DFT results

| Compound | Case | Theory | Remark | ⁷¹Ga NMR quadrupolar coupling parameter C_Q [MHz] | Quadrupolar asymmetry parameter ηQ |
|---|---|---|---|---|---|
| amorphous InGaZnO₄ with a low mass density of 4.75 g cm⁻³ | Ga atom (with a share of the trapped electrons; neighbours O at 1.77, 1.89, 1.90 and 1.92 Å; nearest metal Ga at 2.70 Å; 2.16 Å from the defect) at an O vacancy (charge 0; the missing O was bonded to 1 In, 2 Ga and 1 Zn; nearest metals Ga at 1.6 Å, In at 2.1 Å, Ga at 2.2 Å, Zn at 2.5 Å and Ga at 2.9 Å) | HSE06 on r²SCAN geometries | such values missed their lab check; a learned potential made the glass | -25.9 | 0.71 |